Computed values

ordered SnS1.25Te0.75 in #156 (+1% uniaxial strain along [1-100]) was studied in HSE06+D3(BJ), where its calculated energy gap equals 0.00 eV. Nb8Ti in #139 (-1.2% biaxial strain in the (100) plane) was studied in r2SCAN, where its c-axis lattice parameter equals 3.258 Å, its volumetric mass density equals 8.250 g/cm^3, its average nearest-neighbor distance ⟨dNN⟩ equals 2.830 Å, its shortest Ti–X distance (X in the first shell) equals 2.849 Å, its longest Ti bond length in the first coordination shell equals 2.849 Å and its ε⊥ (normal to the (100) plane) equals 1.276 %. MnFePd2Ni4 in #123 (-0.5% biaxial strain in the (001) plane) was studied in PBEsol, where its total magnetic moment per atom equals 1.23 μ_B/atom. YMnPtP2 in #119 was studied in N12-SX, where its density of states N(E) averaged over approximately EF ± 0.2 eV equals 0.250 states/eV per atom.